According to r2SCAN meta-GGA, SrO2 (Pnma) has an oxygen 2p occupation number per atom of 4.7 and a centroid of the occupied O 2p PDOS (E_VBM = 0) of -3.03 eV.
According to r2SCAN meta-GGA, UTiNb2O10 (Fddd) has a niobium 4d occupation number per atom of 2.5, a centroid of the occupied Nb 4d PDOS (E_VBM = 0) of -3.46 eV, an oxygen 2p occupation number per atom of 4.7 and a centroid of the occupied O 2p PDOS (E_VBM = 0) of -2.20 eV.
At the r2SCAN meta-GGA level, La6In2O (Fm-3m) shows an indium 5p occupation number per atom of 2.2, an EF-referenced center of mass of the occupied In 5p partial DOS of -1.35 eV, an oxygen 2p occupation number per atom of 4.6 and an EF-referenced center of mass of the occupied O 2p partial DOS of -5.59 eV.
According to r2SCAN meta-GGA, Ti4VGa3 (I4/mcm) has a gallium 4p occupation number per atom of 2.7 and an EF-referenced center of mass of the occupied Ga 4p partial DOS of -2.36 eV.